{"compound": "Al3O6Y", "space_group": "R3", "method": "r2SCAN meta-GGA", "static dielectric constant ε0": 13}
{"compound": "TiRh2In", "space_group": "P4/mmm", "method": "MS-PBEl", "volume per atom [Å^3/atom]": 16}
{"compound": "CaLaPdZn", "space_group": "Amm2", "method": "GGA-PBEsol", "intrinsic resistivity at 300 K [μΩ cm]": 53}
{"compound": "Hf2PtS6", "space_group": "P-3m1", "system": "-2% [11-20] uniaxial strain", "method": "r2SCAN+D3(BJ)", "volume per atom [Å^3/atom]": 21}